First-principles data

DFT-r2SCAN gives FeSnF5 [I4] a formation energy from the elements of -2.45 eV atom⁻¹.
DFT-r2SCAN predicts that Ni2CuZn [P4/mmm] has a formation energy from the elements of -0.09 eV atom⁻¹.
DFT-PBE gives MgOs3B4 [Cmcm] a density of 12.45 g/cm3, an energy relative to the most stable decomposition products of -7 meV per atom, a cohesion energy of 6.69 eV atom⁻¹ and a N(E_F) of 0.33 per eV per atom.
DFT-PBE predicts that V3Pt [Fm-3m] has a formation energy from the elements of -0.26 eV atom⁻¹.